Calculated properties

Compound	Space group	Theory	Remark	ΔEf [eV/atom]
Mn3Pt	Pm-3n, No. 223	WC	not the ground state	0.06
PbH4	I-43m	SCAN+rVV10	-	0.49